DFT results

formula	symmetry	theory	formation energy [eV/atom]	expt.
CdCl2-type CoCl2	R-3m	r2SCAN+U+rVV10	-1.06	formation enthalpy = -77.8 kcal/mol, or -1.12 eV/atom (298 K)